DFT results

Task: estimate the HSE06 on r2SCAN geometries result for a Ga atom (bonded to 4 O; 3.57 Å from the defect) at an O vacancy holding one H (charge -1; as H on metal; the missing O was bonded to 2 Ga and 1 Zn; nearest metals Ga at 1.8 Å, Zn at 2.0 Å, Ga at 2.4 Å, Zn at 2.5 Å and Zn at 3.1 Å) in amorphous phase of In-Ga-Zn-O with 1:3:6 cation stoichiometry (remark: such values missed their lab check; a learned potential made the glass; it may ionize in a larger cell; metals trap two of the electrons, and in HSE06 such forms are almost never as stable as charge +1).
Answer: NQCC C_Q for Ga-71 11.2 MHz

Task: estimate the HSE06 on r2SCAN geometries result for a Ga atom (bonded to 4 O at 1.77 to 1.93 Å) in InGaZnO4 (amorphous, low density, 5.53 g/cm³) (defect-free, quenched sample 4) (remark: such values missed their lab check; a learned potential made the glass).
Answer: NQCC C_Q for Ga-71 -27.3 MHz